According to an index that was given by hand, CdHfS3 (R-3, No. 148) (gap: HSE06, wavelength: 193, period: 100, width: 30, height: 150) (remark: with an index that was given by hand) has an extinction ratio of the wire grid at 193 nm of 47.1 dB, a WGP transmission T (λ = 193 nm) of 28 %, a film RI at 193 nm of 2.23 and an optical constant k of the film at 193 nm of 1.12.
According to r2SCAN+rVV10 with the gap of HSE06, with independent particles, Li3Pb2Lu3Te8 (P2/m, No. 10) has an optical constant k of the film at 248 nm of 2.16 and a film RI at 248 nm of 2.41.
At the r2SCAN+U level, TlBiNiMnO6 (P-1) shows a formation energy of -1.37 eV/atom.
At the r2SCAN+rVV10 level, the (101) surface of CdBe4Te5 (P-4m2, No. 115) (remark: may be polar) shows a surface energy per unit area of 0.57 J m-2.
According to hybrid DFT (HSE06), In2B3Se3 (P-1, No. 2) has a calculated direct gap Eg^dir of 1.53 eV.
At the DFT (r2SCAN) level, Li3Cu2Zn4 (P-3m1) shows a ρ of 5.81 g/cc, an energy above the lowest-energy combination of other phases of 3 meV/atom, a crystal binding energy relative to isolated atoms of 2.22 eV/atom and a density of states at the Fermi level of 0.27 per eV per atom.
At the DD-RSH-CAM with spin-orbit coupling level, NaCuAl2Te4 (C2, No. 5) shows a calculated bandgap energy of 2.63 eV.
At the r2SCAN+U level, Ti5V2O13 (P-1, No. 2) (temperature: 300) shows a four-phonon contribution to the total scattering rate of heat-carrying phonons at 300 K (BTE, r2SCAN+U) of 9.9 % and a thermal-conductivity-weighted median phonon mean free path Λ50 at 300 K (Boltzmann transport, r2SCAN with Hubbard U) of 29.0 nm.